formula, space group, case, theory, result
CuHg2GaTe4, Pmn21, (230) surface, r²SCAN+rVV10, E_surf 0.31 J/m^2
La6AgIn3Te2Se12, P3, -, r²SCANh, ΔHf -1.67 eV per atom
KTe2, I4/mmm, -, r²SCAN+rVV10, ΔHf -0.67 eV per atom
RbBa3Ca12Nb16O48, Pm, -, r2SCAN, minimum plasma energy over polarizations 3.58 eV; middle principal plasma frequency normalised by the highest 0.93; planar-surface αs 46 %; visible light transmission (VLT) at 10 nm film thickness 96 %; plasmonic quality factor −ε1/ε2 at 633 nm 1.00; 633 nm reflectivity 44 %